Calculated properties

crystal & symmetry & case & method & result \\
\hline
BaCuTiTe3 & Cmcm & - & r2SCAN meta-GGA & calculated density 6.12 g cm⁻³; cohesive energy E$_{c}$ 3.97 eV per atom \\
Be$_{2}$(BO$_{3}$)F & No. 155 & - & r2SCAN meta-GGA & calculated density 2.24 g cm⁻³; energy relative to the most stable decomposition products -54 meV/atom; cohesive energy E$_{c}$ 6.32 eV per atom \\
Ca$_{2}$Nd$_{2}$Sn$_{2}$O & No. 139 & - & DFT (PBEsol) & calculated density 5.39 g cm⁻³; energy relative to the most stable decomposition products 107 meV/atom; N(E$_{F}$) 0.24 per eV per atom \\
Ru$_{2}$AgP$_{3}$ & No. 11 & spin-unpolarized & r²SCAN+rVV10 & calculated density 7.58 g cm⁻³; cohesive energy E$_{c}$ 5.04 eV per atom; N(E$_{F}$) 0.201 per eV per atom \\
Cr$_{5}$Nb$_{2}$W$_{2}$O$_{18}$ & No. 102 & - & r²SCAN+U & calculated density 6.35 g cm⁻³; energy relative to the most stable decomposition products 15 meV/atom \\
BaAuP & P63/mmc & - & HSEsol & calculated density 8.16 g cm⁻³; energy relative to the most stable decomposition products -91 meV/atom \\
Ti$_{2}$V$_{3}$P$_{5}$ & No. 166 & - & r²SCAN+rVV10 & calculated density 4.57 g cm⁻³; energy relative to the most stable decomposition products 26 meV/atom; cohesive energy E$_{c}$ 5.30 eV per atom; N(E$_{F}$) 0.39 per eV per atom \\
TbTiVN$_{4}$ & No. 62 & - & r2SCAN meta-GGA & calculated density 6.16 g cm⁻³ \\
PbF$_{3}$ & No. 225 & - & r²SCAN+rVV10 & calculated density 9.47 g cm⁻³; energy relative to the most stable decomposition products 373 meV/atom; cohesive energy E$_{c}$ 3.42 eV per atom; N(E$_{F}$) 0.29 per eV per atom \\
AgTa2Se4 & P63/mmc & no spin & r²SCAN+rVV10 & calculated density 8.34 g cm⁻³; cohesive energy E$_{c}$ 5.13 eV per atom; N(E$_{F}$) 0.389 per eV per atom \\
CaMg5Bi3 & P-3m1 & - & r2SCAN meta-GGA & calculated density 5.11 g cm⁻³; energy relative to the most stable decomposition products 29 meV/atom; cohesive energy E$_{c}$ 2.40 eV per atom; N(E$_{F}$) 0.10 per eV per atom \\
LaMnCuGe2 & I-4m2 & - & r2SCAN meta-GGA & calculated density 7.06 g cm⁻³; energy relative to the most stable decomposition products 20 meV/atom; cohesive energy E$_{c}$ 4.37 eV per atom; N(E$_{F}$) 0.39 per eV per atom \\
La$_{2}$CuGaO$_{6}$ & No. 155 & - & r²SCAN+U & calculated density 7.20 g cm⁻³; energy relative to the most stable decomposition products 20 meV/atom \\
Cu$_{2}$Mo$_{2}$Te$_{5}$ & No. 147 & - & r²SCAN+rVV10 & calculated density 7.39 g cm⁻³; energy relative to the most stable decomposition products 48 meV/atom; cohesive energy E$_{c}$ 3.82 eV per atom; N(E$_{F}$) 0.10 per eV per atom \\
Pb$_{2}$TiO$_{6}$ & No. 136 & - & r²SCAN+U+rVV10 & calculated density 8.13 g cm⁻³; energy relative to the most stable decomposition products 41 meV/atom \\
W$_{2}$FeSn & No. 10 & - & r2SCAN meta-GGA & calculated density 13.14 g cm⁻³; energy relative to the most stable decomposition products 75 meV/atom; cohesive energy E$_{c}$ 5.89 eV per atom; N(E$_{F}$) 0.43 per eV per atom \\